According to DFT-PBEsol, interstitial O at the asymmetric 22° grain boundary (10 -9 -1 7)/(5 -11 6 7) in hcp Ru (site ranked 114 of 136 from the most stable by a learned potential, 0.84 solute atoms per nm²) (remark: not checked against measurements) has an impurity segregation energy from the most stable site in the ruthenium bulk (negative if the impurity is bound) of -0.42 eV.